DFT results

ordered Ta0.5Nb0.5N [P-6m2], (11-20) in-plane biaxial strain of +1% | GGA-PBE | cell volume per atom 11 Å³/atom
CHfO6Si [P1], (100) in-plane biaxial strain of +1% | GGA-PBEsol | cell volume per atom 12 Å³/atom